DFT results

- Al3Ru4Mo (No. 139), Ag substitutional on Ru, 1/16 substitution: DFT-HSE06 DOS within ~0.4 eV of E_F 0.153 states/eV per atom
- ordered AlTe0.5S0.5 (No. 123): DFT-PBEsol DOS within ~0.4 eV of E_F 0.352 states/eV per atom, excess enthalpy over a mechanical mixture of Fm-3m AlTe and Fm-3m AlS 108.8 meV atom⁻¹
- Pd3Ni4Ge4 (Imm2), Al substituting for Ge (9-fold site), 1 in 12: DFT-HSE06 DOS within ~0.4 eV of E_F 0.267 states/eV per atom
- Pd4Ni4Sn3Ge (Cm): DFT-r2SCAN DOS within ~0.4 eV of E_F 0.317 states/eV per atom, excess enthalpy over a mechanical mixture of P21/m PdNiSn and P21/m PdNiGe 23.84 meV atom⁻¹
- In3Au4Sb (No. 25), Hg substitutional on Au (next to 2 Au, 3 In and 4 Sb), 1/16 substitution: SCAN+rVV10 DOS within ~0.4 eV of E_F 0.320 states/eV per atom
- Cu4Ca2GeAs3 (No. 21): r²SCAN+SOC DOS within ~0.4 eV of E_F 0.273 states/eV per atom
- V2TiTa3C6 (No. 156), Ge substitutional on C (site 2 of 6), 1/24 substitution: HISS (remark: doubtful: the cells may differ in a second way, such as a distortion that only some of them made, so their differences needn't come from the stated change) DOS within ~0.4 eV of E_F 0.252 states/eV per atom
- FeCo11Ni3Cu3 (P31m), middle pair: DFT-HSE06 (remark: doubtful: the run may have ended in a false, metastable or unconverged electronic or spin state) DOS within ~0.4 eV of E_F 0.377 states/eV per atom, spin polarisation in the vicinity of the Fermi level -43.46 %, total spin moment m_s of the cell 52.21 μB, maximum local spin moment 3.276 μB